ωB97M-V//r2SCAN+rVV10 predicts that AlMe3 adsorbed on hydroxylated β-Ga2O3(010), with 5.8 terminal OH and 5.8 bridging OH per nm² (undissociated, 0.73 molecules/nm²) (remark: not checked against measurements; counts from the monomer, though the vapour can be largely dimers; at best metastable, as a reacted form is lower in r2SCAN+rVV10) has an adsorbate binding energy Eb (more negative = stronger binding) of -1.53 eV.
r2SCAN+rVV10 gives ZrCp(NMe2)3 adsorbed on chlorinated monoclinic HfO2(-111), with 2.3 terminal Cl and 6.9 bridging Cl per nm² (undissociated, 0.76 molecules/nm²) (remark: not checked against measurements) an adsorbate binding energy Eb (more negative = stronger binding) of -0.73 eV.